Relaxed structures from a DFT study of the reaction SbH2* → SbH* + H* (decomposition of an adsorbed fragment; the group's H moves to a surface Si atom that is three or more bonds from its site, and its Sb atom bonds to a surface Ge atom that is two bonds from its site) at the two atoms of one dimer (Si-SbH2 and Si-H) on otherwise clean Si0.5Ge0.5(001)-2×1, strained to the lattice of Si (−2.0%)

They can include metastable forms and reference structures, such as a clean host or a free molecule. Learned potentials proposed many of the starting structures, and made any amorphous part.

A slab (Ge55H35SbSi57), relaxed in r2SCAN+rVV10 with the first 64 atoms held:
148
Lattice="15.3748 0 0 0 15.3748 0 0 0 25" pbc="T T F"
H 1.922 0.803 6.033
H 5.766 0.766 6
H 9.609 0.803 6.033
H 13.453 0.766 6
H 1.922 3.04 6.033
H 9.609 3.04 6.033
H 5.766 3.078 6
H 13.453 3.078 6
H 1.922 4.647 6.033
H 5.766 4.647 6.033
H 9.609 4.61 6
H 13.453 4.61 6
H 1.922 6.884 6.033
H 5.766 6.884 6.033
H 9.609 6.921 6
H 13.453 6.921 6
H 1.922 8.453 6
H 5.766 8.453 6
H 9.609 8.453 6
H 13.453 8.491 6.033
H 13.453 10.728 6.033
H 1.922 10.765 6
H 5.766 10.765 6
H 9.609 10.765 6
H 1.922 12.335 6.033
H 5.766 12.335 6.033
H 9.609 12.297 6
H 13.453 12.335 6.033
H 1.922 14.571 6.033
H 5.766 14.571 6.033
H 9.609 14.609 6
H 13.453 14.571 6.033
Si 1.922 1.922 7.018
Ge 5.766 1.922 7.018
Si 9.609 1.922 7.018
Ge 13.453 1.922 7.018
Si 1.922 5.766 7.018
Si 5.766 5.766 7.018
Ge 9.609 5.766 7.018
Ge 13.453 5.766 7.018
Ge 1.922 9.609 7.018
Ge 5.766 9.609 7.018
Ge 9.609 9.609 7.018
Si 13.453 9.609 7.018
Si 1.922 13.453 7.018
Si 5.766 13.453 7.018
Ge 9.609 13.453 7.018
Si 13.453 13.453 7.018
Si 0 1.922 8.424
Ge 3.844 1.922 8.424
Si 7.687 1.922 8.424
Ge 11.531 1.922 8.424
Ge 0 5.766 8.424
Si 3.844 5.766 8.424
Ge 7.687 5.766 8.424
Ge 11.531 5.766 8.424
Ge 0 9.609 8.424
Si 3.844 9.609 8.424
Si 7.687 9.609 8.424
Si 11.531 9.609 8.424
Ge 0 13.453 8.424
Ge 3.844 13.453 8.424
Si 7.687 13.453 8.424
Si 11.531 13.453 8.424
Si 15.317 0.027 9.811
Ge 7.661 3.819 9.839
Ge 15.316 3.816 9.849
Si 3.892 3.87 9.794
Si 11.573 3.852 9.845
Ge 3.83 7.682 9.81
Ge 7.671 7.709 9.844
Ge 11.565 7.705 9.825
Si 15.36 7.684 9.817
Si -0.001 11.534 9.816
Ge 3.879 11.509 9.829
Si 7.7 11.532 9.769
Si 11.578 11.544 9.76
Si 7.67 15.373 9.803
Ge 11.522 15.338 9.877
Ge 3.838 15.37 9.879
Si 9.648 11.569 11.048
Si 1.846 0.027 11.145
Ge 1.969 3.813 11.143
Si 1.879 7.715 11.142
Si 9.63 7.684 11.144
Si 1.914 11.51 11.12
Ge 9.631 3.836 11.203
Si 9.54 15.341 11.208
Si 13.459 0.005 11.291
Ge 5.743 3.844 11.335
Si 13.42 3.835 11.317
Ge 5.731 7.68 11.322
Ge 13.493 7.704 11.303
Ge 5.831 11.539 11.285
Ge 13.472 11.55 11.268
Ge 5.792 15.359 11.335
Si 9.697 9.647 12.318
Si 1.912 1.894 12.521
Si 9.554 1.891 12.539
Ge 1.905 5.787 12.536
Si 1.929 9.626 12.469
Ge 1.896 13.447 12.495
Si 9.517 13.386 12.519
Ge 9.582 5.816 12.598
Si 13.436 1.915 12.68
Si 13.525 9.633 12.714
Si 13.496 13.484 12.705
Ge 5.717 1.912 12.827
Ge 5.759 5.775 12.84
Ge 13.47 5.755 12.792
Ge 5.753 9.615 12.764
Ge 5.796 13.427 12.846
Si 7.916 9.632 13.756
Ge 11.479 9.585 13.926
Ge 0.031 1.872 14.038
Ge 11.453 1.986 14.027
Si 0.121 9.549 13.993
Si 3.704 9.695 14.036
Ge 11.457 13.395 13.972
Ge 7.778 1.84 14.143
Si 3.675 1.99 14.078
Si 0.083 5.925 14.125
Si 3.733 13.271 14.08
Si 0.04 13.578 14.079
Ge 3.748 5.629 14.215
Ge 11.438 5.797 14.154
Si 7.814 13.427 14.175
Ge 7.756 5.86 14.25
Si 0.942 3.901 14.844
Si 2.805 7.695 14.815
Si 0.951 11.572 14.777
Ge 2.844 15.305 14.886
Ge 10.448 15.361 14.913
Si 8.335 11.363 15.246
Si 10.802 7.778 15.303
Si 8.414 7.958 15.294
Ge 10.782 11.469 15.287
Si 10.827 3.851 15.36
Ge 8.387 3.824 15.457
Si 0.578 7.777 15.524
Si 8.18 15.299 15.596
Ge 0.464 0.007 15.693
Ge 3.197 3.737 15.748
Ge 3.222 11.48 15.659
H 5.997 9.621 16.465
H 11.461 3.763 16.706
H 11.379 7.906 16.672
Sb 7.563 9.672 17.186
